Computed values

crystal	system	theory	remark	result
amorphous oxide of In and Zn in the atomic ratio 1:1	In atom (bonded to 6 O; 3.23 Å from the defect) at interstitial H (charge -1; as H on metal; nearest metals In at 1.9 Å, In at 2.0 Å, In at 2.6 Å, In at 3.2 Å and In at 3.5 Å)	r2SCAN	not checked against measurements; a learned potential made the glass; usually not the lowest form at this charge; without the cell's charged background, about 0.2 eV higher per unit of positive charge; with the core hole its sign may differ	initial-state In 1s binding-energy shift (relative to its element's mean in the defect-free film) -0.43 eV; initial-state In 1s binding-energy shift (relative to the same atom without the defect) -0.15 eV
a-In2O3	In atom (bonded to 6 O; 2.25 Å from the defect) at an O vacancy holding one H (charge +1; as H on metal; the missing O was bonded to 4 In; nearest metals In at 1.9 Å, In at 2.2 Å, In at 2.2 Å, In at 2.7 Å and In at 3.4 Å)	r2SCAN	not checked against measurements; a learned potential made the glass; without the cell's charged background, about 0.2 eV higher per unit of positive charge; with the core hole its sign may differ	initial-state In 1s binding-energy shift (relative to its element's mean in the defect-free film) 0.48 eV; initial-state In 1s binding-energy shift (relative to the same atom without the defect) 0.16 eV
amorphous oxide of In and Ga in the atomic ratio 3:1	In atom (bonded to 6 O; 2.99 Å from the defect) at interstitial H (charge +1; as a hydroxyl; nearest metals In at 2.7 Å, In at 2.7 Å, In at 2.8 Å, In at 2.9 Å and In at 3.0 Å)	r2SCAN	not checked against measurements; a learned potential made the glass; includes a lasting rearrangement of the glass; without the cell's charged background, about 0.2 eV higher per unit of positive charge; with the core hole its sign may differ	initial-state In 1s binding-energy shift (relative to its element's mean in the defect-free film) -0.16 eV; initial-state In 1s binding-energy shift (relative to the same atom without the defect) -0.03 eV
amorphous oxide of In and Zn in the atomic ratio 5:1	In atom (bonded to 7 O; 3.62 Å from the defect) at interstitial H (charge +1; as a hydroxyl; nearest metals In at 2.7 Å, Zn at 2.7 Å, In at 2.8 Å, In at 2.9 Å and In at 3.2 Å)	r2SCAN	not checked against measurements; a learned potential made the glass; includes a lasting rearrangement of the glass; without the cell's charged background, about 0.2 eV higher per unit of positive charge; with the core hole its sign may differ	initial-state In 1s binding-energy shift (relative to its element's mean in the defect-free film) -0.16 eV; initial-state In 1s binding-energy shift (relative to the same atom without the defect) 0.02 eV
amorphous In-Ga oxide (In:Ga = 1:2)	In atom (bonded to 6 O; 2.66 Å from the defect) at interstitial H (charge -1; as a hydroxyl; nearest metals Ga at 2.5 Å, In at 2.7 Å, Ga at 3.1 Å, In at 3.2 Å and Ga at 3.2 Å)	r2SCAN	not checked against measurements; a learned potential made the glass; the structure isn't a minimum in HSE06; metals trap two of the electrons, and in HSE06 such forms are almost never as stable as charge +1; includes a lasting rearrangement of the glass; without the cell's charged background, about 0.2 eV higher per unit of positive charge; with the core hole its sign may differ	initial-state In 1s binding-energy shift (relative to its element's mean in the defect-free film) -0.59 eV; initial-state In 1s binding-energy shift (relative to the same atom without the defect) -0.56 eV
amorphous In-Ga-Zn oxide (In:Ga:Zn = 5:1:3)	In atom (bonded to 5 O; 3.86 Å from the defect) at interstitial H (charge -1; as H on metal; nearest metals Zn at 1.7 Å, In at 1.9 Å, Zn at 2.5 Å, Ga at 2.9 Å and In at 3.2 Å)	r2SCAN	not checked against measurements; a learned potential made the glass; usually not the lowest form at this charge; without the cell's charged background, about 0.2 eV higher per unit of positive charge; with the core hole its sign may differ	initial-state In 1s binding-energy shift (relative to its element's mean in the defect-free film) -0.15 eV; initial-state In 1s binding-energy shift (relative to the same atom without the defect) -0.32 eV
InGaZnO4 (amorphous, low density, 4.75 g/cm³)	In atom (bonded to 5 O and 1 H; to 5 O without the defect; 2.25 Å from the defect) at an O vacancy with one H 4.1 Å away (charge +1; as H on metal; the missing O was bonded to 2 Ga and 1 Zn; the metals nearest to the vacant site are Zn at 2.0 Å, Ga at 2.5 Å, Ga at 3.3 Å, In at 3.6 Å and In at 3.7 Å)	r2SCAN	not checked against measurements; a learned potential made the glass; includes a lasting rearrangement of the glass; without the cell's charged background, about 0.2 eV higher per unit of positive charge; with the core hole its sign may differ	initial-state In 1s binding-energy shift (relative to its element's mean in the defect-free film) 0.19 eV; initial-state In 1s binding-energy shift (relative to the same atom without the defect) -0.53 eV
amorphous oxide of In and Ga in the atomic ratio 1:1	In atom (bonded to 6 O; 3.73 Å from the defect) at an O vacancy holding one H (charge -1; as H on metal; the missing O was bonded to 3 In and 1 Ga; nearest metals Ga at 1.9 Å, In at 2.4 Å, In at 2.6 Å, In at 2.7 Å and In at 3.1 Å)	r2SCAN	not checked against measurements; a learned potential made the glass; it may ionize in a larger cell; metals trap two of the electrons, and in HSE06 such forms are almost never as stable as charge +1; includes a lasting rearrangement of the glass; without the cell's charged background, about 0.2 eV higher per unit of positive charge; with the core hole its sign may differ	initial-state In 1s binding-energy shift (relative to its element's mean in the defect-free film) 0.11 eV; initial-state In 1s binding-energy shift (relative to the same atom without the defect) -0.11 eV
In-Ga-Zn oxide (amorphous, 3:2:1 metal atomic ratio)	In atom (bonded to 5 O and 1 H; to 6 O without the defect; 2.26 Å from the defect) at an O vacancy holding one H (charge +1; as H on metal; the missing O was bonded to 2 In, 1 Ga and 1 Zn; nearest metals Ga at 1.9 Å, Zn at 2.1 Å, In at 2.3 Å, In at 2.7 Å and In at 3.2 Å)	r2SCAN	not checked against measurements; a learned potential made the glass; without the cell's charged background, about 0.2 eV higher per unit of positive charge; with the core hole its sign may differ	initial-state In 1s binding-energy shift (relative to its element's mean in the defect-free film) 0.67 eV; initial-state In 1s binding-energy shift (relative to the same atom without the defect) 0.29 eV
amorphous In-Ga-Zn oxide (In:Ga:Zn = 2:1:2)	In atom (bonded to 5 O; to 4 O without the defect; 2.72 Å from the defect) at interstitial H (charge +1; as a hydroxyl; nearest metals Zn at 2.5 Å, Ga at 2.5 Å, Zn at 2.5 Å, In at 2.7 Å and In at 2.7 Å)	r2SCAN	not checked against measurements; a learned potential made the glass; includes a lasting rearrangement of the glass; without the cell's charged background, about 0.2 eV higher per unit of positive charge; with the core hole its sign may differ	initial-state In 1s binding-energy shift (relative to its element's mean in the defect-free film) 0.18 eV; initial-state In 1s binding-energy shift (relative to the same atom without the defect) -0.14 eV
In-Ga-Zn oxide (amorphous, 2:3:1 metal atomic ratio)	In atom (bonded to 4 O; to 5 O without the defect; 2.45 Å from the defect) at an O vacancy holding one H (charge +1; as H on metal; the missing O was bonded to 3 In and 1 Ga; nearest metals In at 2.3 Å, In at 2.4 Å, Ga at 2.4 Å, In at 2.5 Å and Ga at 2.8 Å)	r2SCAN	not checked against measurements; a learned potential made the glass; without the cell's charged background, about 0.2 eV higher per unit of positive charge; with the core hole its sign may differ	initial-state In 1s binding-energy shift (relative to its element's mean in the defect-free film) 0.06 eV; initial-state In 1s binding-energy shift (relative to the same atom without the defect) 0.36 eV
amorphous oxide of In and Ga in the atomic ratio 2:1	In atom (bonded to 7 O; to 6 O without the defect; 2.56 Å from the defect) at interstitial H (charge +1; as a hydroxyl; nearest metals In at 2.5 Å, In at 2.6 Å, Ga at 2.6 Å, In at 3.0 Å and In at 3.3 Å)	r2SCAN	not checked against measurements; a learned potential made the glass; without the cell's charged background, about 0.2 eV higher per unit of positive charge; with the core hole its sign may differ	initial-state In 1s binding-energy shift (relative to its element's mean in the defect-free film) 0.18 eV; initial-state In 1s binding-energy shift (relative to the same atom without the defect) 0.27 eV
amorphous oxide of In and Zn in the atomic ratio 2:1	In atom (neighbours O at 2.07, 2.10, 2.12, 2.20, 2.21 and 2.44 Å; nearest metal Zn at 3.08 Å), pristine, quenched model 3	r2SCAN	not checked against measurements; a learned potential made the glass	initial-state In 1s binding-energy shift (relative to its element's mean in the defect-free film) -0.44 eV
In-Ga-Zn oxide (amorphous, 2:1:3 metal atomic ratio)	In atom (neighbours O at 2.14, 2.17, 2.20, 2.23, 2.23 and 2.26 Å; nearest metal Zn at 2.98 Å), pristine, quenched model 3	r2SCAN	not checked against measurements; a learned potential made the glass	initial-state In 1s binding-energy shift (relative to its element's mean in the defect-free film) -0.03 eV
amorphous oxide of In and Zn in the atomic ratio 1:3	In atom (bonded to 5 O; 3.42 Å from the defect) at an O vacancy (charge +2; the missing O was bonded to 2 In and 2 Zn; nearest metals Zn at 2.1 Å, Zn at 2.5 Å, In at 2.5 Å, Zn at 2.9 Å and In at 2.9 Å)	r2SCAN	not checked against measurements; a learned potential made the glass; includes a lasting rearrangement of the glass; without the cell's charged background, about 0.2 eV higher per unit of positive charge; with the core hole its sign may differ	initial-state In 1s binding-energy shift (relative to its element's mean in the defect-free film) -0.02 eV; initial-state In 1s binding-energy shift (relative to the same atom without the defect) 0.00 eV